DFT results

compound	symmetry	method	result	observed
NbW3Mo2	No. 74	r2SCAN meta-GGA	density 14.37 g/cm³; energy above competing phases 9 meV/atom; cohesive energy 7.00 eV/atom; states at Fermi level 0.40 per eV per atom	-
ThRu2P2	No. 62	r²SCAN+rVV10	density 10.11 g/cm³; energy above competing phases -36 meV/atom; cohesive energy 6.52 eV/atom	-
Nd4As3Se	No. 139	r²SCAN+rVV10	density 6.79 g/cm³; energy above competing phases 2 meV/atom; states at Fermi level 0.22 per eV per atom	-
Li2MgSiTe2Se2	Pmn21	r²SCAN+rVV10	density 3.77 g/cm³; energy above competing phases 48 meV/atom; cohesive energy 3.43 eV/atom	-
PtAlSi	No. 129	r2SCAN meta-GGA	density 8.48 g/cm³; cohesive energy 5.40 eV/atom; states at Fermi level 0.323 per eV per atom	-
NaIn5Se4S4	No. 216	r²SCAN+rVV10	density 4.97 g/cm³; energy above competing phases 82 meV/atom; cohesive energy 3.42 eV/atom	-
Li3Ca2PN4	No. 12	r2SCAN meta-GGA	density 2.84 g/cm³; energy above competing phases 33 meV/atom; cohesive energy 4.14 eV/atom	-
La2MgO2Se2	No. 137	r²SCAN+rVV10	density 5.41 g/cm³; energy above competing phases 59 meV/atom; cohesive energy 5.93 eV/atom	-
CaGdGaHfO6	Pc	r2SCAN meta-GGA	density 7.53 g/cm³; energy above competing phases 37 meV/atom; cohesive energy 6.51 eV/atom	-
Pb2Pd2O7	Fd-3m	r2SCAN meta-GGA	density 8.94 g/cm³; energy above competing phases 12 meV/atom; cohesive energy 3.83 eV/atom; states at Fermi level 0.28 per eV per atom	-
gallium monotelluride	No. 160	r2SCAN meta-GGA	density 5.14 g/cm³; energy above competing phases -91 meV/atom; cohesive energy 3.00 eV/atom	GaTe (monoclinic, C2/m): density = 5.44 g/cm³
LiAg3Ta4O12	No. 161	r2SCAN meta-GGA	density 8.66 g/cm³; energy above competing phases 19 meV/atom; cohesive energy 6.20 eV/atom	-